compound, system, method, remark, potential jump when doped with 10×10¹³ h⁺/cm² [mV], potential jump when doped with 3×10¹³ h⁺/cm² [mV], potential jump when doped with 1×10¹³ h⁺/cm² [mV], electrostatic potential step without doping [mV], potential jump when doped with 1×10¹³ e⁻/cm² [mV], potential jump when doped with 3×10¹³ e⁻/cm² [mV]
α-In2Se3-type monolayer of In2S3 in its polar form, "the polar form is taken with its fourfold metal below and sixfold above, doped by two symmetric gates, carriers at 300 K, atoms held fixed, steps are vacuum above minus below, each extrapolated to the plane midway between the outermost atoms", LDA, not checked against measurements, -1189.3, -1427.1, -1495.9, -1530.6, -1494.9, -1421.4
α-In2Se3-type monolayer of Ga2Se3 in its polar form, "the polar form is taken with its fourfold metal below and sixfold above, doped by two symmetric gates, carriers at 300 K, atoms held fixed, steps are vacuum above minus below, each extrapolated to the plane midway between the outermost atoms", PBEsol with spin-orbit coupling, not checked against measurements, -963.8, -1112.2, -1152.6, -1172.4, -1166.7, -1160.3